Computed values

When Fe5Ag3PtNi (space group Pmm2) is calculated with GAM, the density of states within about 0.4 eV of the Fermi level is 0.807 states/eV per atom, the spin polarisation near the Fermi level is -66.78 % and the largest spin moment on one atom is 3.031 μB.
We ran optPBE-vdW on V(La)× (20-fold site) in La3Pt7Ag2 (space group C2/m) (36 atoms per supercell) and found that its density of states within about 0.4 eV of the Fermi level is 0.554 states/eV per atom.
When Re(Pt) (site 1 of 2) in Ni3Ti-type TiPt3 (1 in every 24 substituted) is calculated with HSE06 hybrid DFT (remark: doubtful: the average over energy may be far from the value at the Fermi level itself, and can even change the other way), the density of states within about 0.4 eV of the Fermi level is 0.312 states/eV per atom.
We ran optB88-vdW on Hg2Mo2NiIr3 (space group I4mm) and found that its density of states within about 0.4 eV of the Fermi level is 0.614 states/eV per atom.
When La(Ta) (site 2 of 2) in monoclinic TaTe2 (space group C2/m) (16.7% La substitution) is calculated with HSE03, the density of states within about 0.4 eV of the Fermi level is 0.456 states/eV per atom.
When MnFe6Ga6 (space group Immm) is calculated with HISS, the density of states within about 0.4 eV of the Fermi level is 0.231 states/eV per atom, the spin polarisation near the Fermi level is -36.42 % and the largest spin moment on one atom is 4.250 μB.
We ran MS-PBEl on Hf2C (space group Fd-3m) and found that its density of states within about 0.4 eV of the Fermi level is 0.373 states/eV per atom.
We ran r2SCAN meta-GGA on V(Sc)× (next to 4 Cu and 4 Zn) in Sc3Cu2Zn (space group P-3m1) (36 atoms per supercell) and found that its density of states within about 0.4 eV of the Fermi level is 0.778 states/eV per atom.